First-principles data

## RuTi (#221), vacancy-mediated migration of iron, at a Ru lattice site with a paired Ru vacancy, rich limits bounded by the pure elements or by spontaneously forming vacancies, no competing compounds included
optB86b-vdW on r2SCAN geometries results
remark: the same calculation in r2SCAN missed its lab check; an upper bound; diffusion in real samples may be far faster
diffusion activation energy at the equilibrium vacancy concentration under Ru-rich conditions: 6.69 eV
diffusion activation energy at the equilibrium vacancy concentration under Ti-rich conditions: 5.16 eV

## aqueous cleavage of the B-O bond of [BF3-OSiH3]⁻ (a cluster model of borosilicate glass) by acid hydrolysis with H3O⁺, adduct-free direct pathway, 1 M etchant, 3 added explicit waters
r2SCAN-D4/SMD//B3LYP-D4 results
remark: this method missed its lab check; the change with temperature is unreliable
lg(k/s⁻¹) per bond from Eyring theory at 80 °C and c(etchant) = 1 mol/L: -3.1
lg(k/s⁻¹) per bond from Eyring theory at 160 °C and c(etchant) = 1 mol/L: -1.5

## θ-Al2O3, complex formed by a magnesium-on-aluminum substitution and a magnesium-on-aluminum substitution, lowest-energy structure taken separately for each charge
HSEsol results
remark: the supercell may bias an open shell's anisotropy; not checked against measurements
gradient of formation energy against tensile biaxial strain, (001) plane, charge +1, p-type limit (E_F at VBM): -362 meV/%
dE_f/dε (uniaxial stress ∥ [100], tensile ε > 0, q = +1, E_F = E_VBM): -145 meV/%

## amorphous ternary oxide containing indium and gallium in a mole ratio of 1 to 2, O atom (bonded to 1 In and 3 Ga; 3.75 Å from the defect) at an O vacancy holding two H (charge +2; as one H on metal and a hydroxyl; the missing O was bonded to 1 In and 2 Ga; nearest metals Ga at 1.9 Å, In at 2.2 Å, Ga at 2.5 Å, Ga at 2.8 Å and Ga at 3.6 Å)
HSE06 on r2SCAN geometries results
remark: such values missed their lab check; a learned potential made the glass
C_Q(¹⁷O): 1.46 MHz

## tetragonal (P42/nmc) Hf0.5Zr0.5O2 with Ca on 6.25% of the cation sites and Ta on 12.5% of the cation sites, stress-free, one quasi-random Hf13Zr13Ta4Ca2O64 cell
r2SCAN+rVV10 results
remark: not checked against measurements; the tetragonal cell is distorted, and is tetragonal only on average
isotropic aggregate bulk modulus, (K_V + K_R)/2: 136 GPa
G_VRH: 51 GPa

## adsorbed CH3CCCCH2 on RhAl(110) (mixed Al/Rh termination, AlCl precoverage 4.9 nm⁻²), 1.01 nm² of surface per periodic cell
RPBE//rev-vdW-DF2 results
remark: the same calculation in rev-vdW-DF2 missed its lab check on clean surfaces; an adsorbed state may be short-lived
formation energy (reference species: CH4(g), H2(g)): 8.76 eV
shift in adsorption energy vs. the clean surface (positive if weaker): 1.49 eV

## amorphous ternary oxide containing gallium and zinc in a mole ratio of 1 to 2, Ga atom (with a share of the trapped electrons; neighbours O at 1.84, 1.88 and 1.92 Å; nearest metal Zn at 2.53 Å; 1.54 Å from the defect) at an O vacancy (charge 0; the missing O was bonded to 2 Ga and 2 Zn; nearest metals Ga at 1.5 Å, Zn at 1.5 Å, Ga at 1.9 Å, Zn at 2.9 Å and Ga at 3.5 Å)
HSE06 on r2SCAN geometries results
remark: such values missed their lab check; a learned potential made the glass; the sign means little, as η is near 1
⁷¹Ga quadrupolar coupling constant C_Q: 14.9 MHz
electric-field-gradient (EFG) asymmetry η: 0.93

## P42/nmc tetragonal Hf0.25Zr0.75O2, Mg on 6.25% of cation sites, compensating O vacancies on 3.12% of O sites, fully relaxed Zr23Hf7Mg2O62 supercell, one special quasi-random structure
hybrid DFT (HSE06) results
remark: not checked against measurements; the tetragonal cell is distorted, and is tetragonal only on average
pseudocubic short-axis length: 5.083 angstrom
intermediate pseudocubic lattice parameter: 5.085 angstrom
longest cell edge in the pseudocubic setting: 5.163 angstrom

## Ti2CN (I41/amd), Cr on Ti's site, an ordered alloy
DFT (r2SCAN) results
Cr Bader charge: 1.46 e
local magnetic moment on Cr: 2.24 μB
relaxation volume ΔV_rel: -1.5 Å3
minimum Cr-C distance: 2.10 angstrom
minimum Cr-N distance: 2.12 angstrom

## amorphous InGaZnO4 (cooled at 3 K/ps), Zn atom (neighbours O at 2.05, 2.07, 2.15, 2.20 and 2.46 Å; nearest metal Ga at 2.77 Å; 3.36 Å from the defect) at an O vacancy holding one H (charge 0; as H on metal; the missing O was bonded to 2 In and 1 Ga; nearest metals Ga at 1.7 Å, In at 2.0 Å, In at 2.4 Å, Ga at 3.3 Å and Zn at 3.4 Å)
DFT (r2SCAN) results
remark: a learned potential made the glass; it may ionize in a larger cell; this form is never the stable one in HSE06
site-projected s spin magnetisation (PAW sphere): 0.035 electrons
p-orbital spin population in the atom's PAW sphere: 0.028 electrons
d spin density integrated over the atom's PAW sphere: 0.017 electrons

## amorphous In-Ga-Zn oxide (In:Ga:Zn = 2:1:1), H atom (neighbours In at 1.79 Å (which has 5 O), In at 1.86 Å (4 O); nearest O at 2.42 and 2.47 Å) at an O vacancy holding two H (charge 0; as two H on metals; the missing O was bonded to 1 In, 2 Ga and 1 Zn; nearest metals Ga at 1.7 Å, Zn at 1.8 Å, In at 2.2 Å, Ga at 3.1 Å and In at 3.7 Å)
DFT (r2SCAN) results
remark: such values missed their lab check, which had only other elements; a learned potential made the glass
NQCC C_Q for ²H: 0.076 MHz
electric-field-gradient (EFG) asymmetry η: 0.33

## silicon monovacancy near the interface of Si4O5N2 with the (001) face of silicon, 1.0 Å inside Si, measured from interface 1, 1 O + 3 Si bonded
TASK results
remark: one site in one model; a nearby site is lower; a lower state of another sort isn't counted; the same calculation in HSE06 missed its lab check
effective electron correlation energy, U_eff, of the defect in charge state 0: 0.97 eV

## monoclinic ZrO2, complex formed by a gallium-on-zirconium substitution and a nitrogen-on-oxygen substitution, lowest-energy structure taken separately for each charge
hybrid DFT (HSE06) results
remark: not checked against measurements
change in defect formation energy at -1.5% volumetric strain under hydrostatic deformation, charge state +4, Fermi level at the VBM: 129 meV
change in defect formation energy at +1.5% volumetric strain under hydrostatic deformation, charge state +4, Fermi level at the VBM: -197 meV
ΔE_form (-2% biaxial strain, (001) plane, q = +4, E_F at VBM): -98 meV
ΔE_form (+2% biaxial strain, (001) plane, q = +4, E_F at VBM): -236 meV
ΔE^f (q = +4, E_F = E_v, σ ∥ [100], ε = -1%): -64 meV
ΔE^f (q = +4, E_F = E_v, σ ∥ [100], ε = +1%): 40 meV

## Be-doped InAlP2 (P-4m2, 1.4×10²¹ cm⁻³, 12.5% of Al sites substituted), ordered alloy supercell, periodic charge-neutral doping, pristine r2SCAN lattice constants, SOC not included
LAK on r2SCAN geometries results
remark: not checked against measurements
Fermi level position below the VBM in a rigid-band model of the undoped host with the same number of holes: 0.282 eV
Fermi-level density of states N(E_F) for the same number of holes in rigid host bands: 9.7e+21 per eV per cm³

## amorphous ternary oxide containing gallium and zinc in a mole ratio of 1 to 5, O atom (neighbours Zn at 1.97 Å (which has 4 O), Zn at 2.03 Å (4 O), Zn at 2.03 Å (4 O), Zn at 2.12 Å (4 O); 2.58 Å from the defect) at interstitial H (charge -1; as H on metal; nearest metals Zn at 1.5 Å, Zn at 2.0 Å, Zn at 2.7 Å, Zn at 2.8 Å and Zn at 3.0 Å)
DFT (r2SCAN) results
remark: such values missed their lab check; a learned potential made the glass; usually not the lowest form at this charge
C_Q(¹⁷O): 4.52 MHz
electric-field-gradient (EFG) asymmetry η: 0.28

## hafnon (HfSiO4), complex formed by a fluorine-on-oxygen substitution and a hafnium vacancy defect, charge -1, C1 symmetry, local vibrational mode: the highest of 3 found about its light atoms, mainly a stretch of Si-F, in a phonon gap
HSE06 at r2SCAN's lattice results
remark: its lab check passed, but had no case like this
harmonic wavenumber: 843 cm-1

## initially bare monoclinic HfO2(-111), then modified (added HBr: 10.7 per nm²), recoil ejection of H3O from the surface, kick along the outward normal to the group H3O as a whole, which has no covalent bonds to the surface and whose O lies 1.57 Å below the highest atom, 1.31 nm² cell at 0 K
r2SCAN+rVV10 on r2SCAN geometries results
remark: not checked against measurements; it's an ion on the surface but leaves neutral, so this includes moving an electron
energy to remove a neutral H3O fragment to infinity without any relaxation: 5.62 eV

## interstitial H in amorphous In-Y-O with an In/Y atomic ratio of 5/1, Fermi energy at E_C, chemical potential set by ½H2
DFT (r2SCAN) results
remark: a learned potential made the glass; not checked against measurements
σ(E_f) over sites, q = +1: 0.23 eV
intersite standard deviation of the energy of formation at charge -1 (hydride centres only at charge -1): 0.34 eV

## AlN, complex formed by a calcium-on-aluminum substitution and a germanium-on-aluminum substitution, lowest-energy structure taken separately for each charge
DFT (r2SCAN) results
remark: the pair may not be bound; not checked against measurements
transition level ε(0/2-) measured from the VBM: 4.46 eV
pressure coefficient of ε(0/-2) − E_V: 29 meV/GPa
shift per unit pressure of the (0/-2) trap depth measured from the conduction band edge, E_C − E_T: 14 meV/GPa

## the reaction Ti(N(CH3)2)Cl* → TiCl* + N(CH3)2* on Si/Ti-terminated Ti5Si3(0001)
harmonic transition-state theory on RPBE//rev-vdW-DF2 results
remark: the program warned about an electronic state
log10 k_fwd (s⁻¹) at 200 °C: 7.0
log10 k_fwd (s⁻¹) at 300 °C: 7.9
log10 k_fwd (s⁻¹) at 400 °C: 8.6
log10(k_rev/s⁻¹) at 300 °C, per site at unit coverages: 10.1

## bixbyite Y2O3, complex formed by an aluminum-on-yttrium substitution and a hafnium-on-yttrium substitution, charge 0, spin 1/2, on the Y site with 6 O at a mean 2.28 Å and the Y site with 6 O at a mean 2.28 Å, about C1 symmetry, nucleus: O with 1 Hf at 2.08 Å and 3 Y at 2.27 to 2.33 Å, 4.16 Å from the atom with the most spin
PBEsol on HSE06 geometries results
¹⁷O Fermi contact term: -13.0 MHz
anisotropic part b of the ¹⁷O hyperfine interaction (A∥ = a_iso + 2b): -1.97 MHz
oxygen-17 quadrupole coupling constant (QCC): -0.88 MHz
Voronoi spin population of the atom: 0.048 electrons

## GaN(0001), with OH on three in four of the top Ga atoms and H2O on the rest, reaction O-H* + AlMe3 → O-AlMe2* + CH4 (first ligand exchange), 1.05 nm² cell
r2SCAN+rVV10 results
remark: the polar slab has an unscreened field
d(H–C) at the TS (bond formed): 1.40 angstrom
d(Al–O) at the TS (bond formed): 3.26 angstrom
d(O–H) at the TS (bond cleaved): 1.21 angstrom
d(Al–C) at the TS (bond cleaved): 2.13 angstrom
lower bound on the imaginary mode frequency at the first-order saddle point: 875 cm-1

## zinc blende Al0.75Sc0.25N with P on 2.08% of the anion sites, fully relaxed Al36Sc12PN47 supercell, one special quasi-random structure
r2SCAN+rVV10 results
effective coordination number of aluminum: 3.9
average bond length l_av of Al: 1.909 angstrom
effective coordination number of scandium: 4.0
average bond length l_av of Sc: 2.073 angstrom
effective coordination number of nitrogen: 3.8
average bond length l_av of N: 1.935 angstrom

## abstraction reaction TiF4 + GeH3 → TiF3 + GeH3F in the gas phase
PW6B95-D3(BJ)//ωB97X-D3(BJ) results
remark: the same calculation in ωB97M-V missed its lab check on transition metals' reaction enthalpies
reaction enthalpy ΔH_r (298 K): 9.4 kJ mol⁻¹